DFT results

PBEsol run on Ti2CoGa3 in P63/mmc, no. 194 finished: bulk modulus = 149 GPa
MACE-MPA-0 (machine-learned potential) run on Zr2Te3Se in Cm, no. 8 finished: bulk modulus = 45 GPa
SOGGA run on HgS in Cmc21 finished: bulk modulus = 62 GPa; vs lab value: HgS (cinnabar): bulk modulus = 19.4 GPa (isothermal, powder XRD)
PBEsol run on Ba2RuO2Se2 in C2/m, no. 12 finished: bulk modulus = 57 GPa
MACE-MPA-0 (machine-learned potential) run on Ag2GaBO4 in I-4 finished: bulk modulus = 125 GPa
r²SCAN run on Pt3PdCoNiSi6 in Pm finished: bulk modulus = 190 GPa
PBEsol run on V2MnPd8 in C2/m, no. 12 (remark: doubtful) finished: bulk modulus = 193 GPa
HSE06 run on LaYSc6 in P-6m2, no. 187 finished: bulk modulus = 47 GPa
HSE06 run on YAu3 in Pmmn, no. 59 finished: bulk modulus = 108 GPa
SevenNet-0 (machine-learned potential) run on CsRb4CuSb2 in R-3m, no. 166 finished: bulk modulus = 13 GPa
PBEsol run on Y5Bi4S in I4/m, no. 87 finished: bulk modulus = 64 GPa
PBEsol run on AgSnSb in F-43m, no. 216 finished: bulk modulus = 67 GPa